Simulation summary

According to PBEsol + non-self-consistent spin-orbit coupling on rescaled r2SCAN geometries, Nb (Im-3m) (remark: not checked against measurements) has a ballistic conductance per cross-sectional area of the bulk crystal for [1-1-1] transport at 300 K of 1.92 ×10¹⁵ S/m². According to RPBE on rescaled r2SCAN geometries, NbP (I4<sub>1</sub>md, tetragonal) (remark: not checked against measurements) has a ballistic conductance per cross-sectional area of the bulk crystal for [001] transport at 300 K of 0.0263 ×10¹⁵ S/m².